Computed values

[SCAN] Hf2C (P-3m1): volume = 16.1 Å³ per atom
[EAM (force field)] CoAg6Al (P4/mmm), +1.5% biaxial strain in the (001) plane: volume = 16.4 Å³ per atom